DFT results

Crystal & Space group & Functional & Result \\
\hline
Ca2La2Ir & P4/mmm & r2SCAN & imaginary dielectric function ε2 (interband only) at 3 eV 7.8; imaginary dielectric function ε2 (interband only) at 5 eV 3.9 \\
ordered VOI0.5Br0.5 & Pmm2 & r2SCAN+U+rVV10 shifted to the HSE06 gap & real part of the refractive index for E ∥ a at 589 nm 2.69; refractive index nb at 589 nm 2.25; refractive index n in the crystallographic c direction at λ = 589 nm 2.39 \\